DFT results

According to harmonic transition-state theory on optB88-vdW//rev-vdW-DF2, the reaction Ru(acac)3* → Ru(CH3C(O)CHC(CH2)O)(acac)2* + H* on Ru(10-15) precovered with 1.2 acac per nm² (1.69 nm² cell, acac: acetylacetonate) (remark: the same calculation in rev-vdW-DF2 missed its lab check on clean surfaces' barriers; may be too fast, as any rise to the separated fragments isn't counted) has a log10 of the forward rate constant in s⁻¹ at 200 °C of 10.0, a log10 of the forward rate constant in s⁻¹ at 300 °C of 10.5, a log10 of the forward rate constant in s⁻¹ at 400 °C of 10.9 and a log10 of the reactive sticking coefficient at 300 °C, neglecting site blocking by the layer of 0.0.